{"compound": "YMoN3", "space_group": "Cmcm, No. 63", "system": "at a temperature of 300 K", "method": "r2SCAN", "median speed (heat carriers along the best direction) [km/s]": 2.9, "median lifetime (heat carriers along the best direction) [ps]": 10}
{"compound": "TbBi2O4Br", "space_group": "P4/mmm, No. 123", "system": "at a temperature of 300 K", "method": "r2SCAN", "median speed (heat carriers along the worst direction) [km/s]": 1.5, "median lifetime (heat carriers along the worst direction) [ps]": 46}
{"compound": "Mg3InGaO6", "space_group": "R3m, No. 160", "system": "at a temperature of 300 K", "method": "r2SCAN", "median speed (heat carriers along the best direction) [km/s]": 2.7, "median lifetime (heat carriers along the best direction) [ps]": 12}
{"compound": "La2O2(O2)", "space_group": "Immm", "system": "at 300 K", "method": "r2SCAN", "median speed (heat carriers along the worst direction) [km/s]": 2.2, "median lifetime (heat carriers along the worst direction) [ps]": 17}
{"compound": "orthorhombic SiP2", "space_group": "Pnma", "system": "at 300 K", "method": "r2SCAN+rVV10", "median speed (heat carriers along the best direction) [km/s]": 3.3, "median lifetime (heat carriers along the best direction) [ps]": 38}
{"compound": "TbPS", "space_group": "Pnma, No. 62", "system": "at a temperature of 600 K", "method": "r2SCAN", "median speed (heat carriers along the worst direction) [km/s]": 1.9, "median lifetime (heat carriers along the worst direction) [ps]": 9.4}
{"compound": "CoPtIrO6", "space_group": "P-31c, No. 163", "system": "at a temperature of 300 K", "method": "r2SCAN+U", "median speed (heat carriers along the best direction) [km/s]": 1.9, "median lifetime (heat carriers along the best direction) [ps]": 13}
{"compound": "SrMn(PO4)2", "space_group": "P-3, No. 147", "system": "at a temperature of 300 K", "method": "r2SCAN+U", "median speed (heat carriers along the best direction) [km/s]": 2.2, "median lifetime (heat carriers along the best direction) [ps]": 1.1}
{"compound": "MgPt(BO3)2", "space_group": "R-3", "system": "at 600 K", "method": "r2SCAN", "median speed (heat carriers along the best direction) [km/s]": 2.9, "median lifetime (heat carriers along the best direction) [ps]": 9.7}
{"compound": "clinopyroxene CaMnSi2O6", "system": "at a temperature of 600 K", "method": "r2SCAN+U", "median speed (heat carriers along the worst direction) [km/s]": 2.5, "median lifetime (heat carriers along the worst direction) [ps]": 2.6}
{"compound": "Y2Ti2O5Se2", "space_group": "I4/mmm", "system": "at 300 K", "method": "r2SCAN", "median speed (heat carriers along the best direction) [km/s]": 2.3, "median lifetime (heat carriers along the best direction) [ps]": 4.4}
{"compound": "LaCrS3", "space_group": "Pnma, No. 62", "system": "at a temperature of 300 K", "method": "r2SCAN", "median speed (heat carriers along the worst direction) [km/s]": 2.0, "median lifetime (heat carriers along the worst direction) [ps]": 15}